compound  symmetry  system  functional  remark  charge state stable across the entire band gap [e]
CuAu-I ordered InGaAs2  P-4m2  Si on Ga's site next to Zn on Ga's site, an ordered alloy  HSE  shallow levels aren't counted  0
3C-SiC  F$\bar{4}$3m  nearest-neighbor $\mathrm{O_{C}}$–$\mathrm{B_{C}}$ pair  HSE  shallow levels aren't counted  1